- gas-phase dissociation HfCl3(SMe)⁻ → HfCl3 + SMe⁻: ωB97M-V//ωB97X-D3(BJ) (remark: not checked against measurements) ΔE of dissociation at 0 K 3.11 eV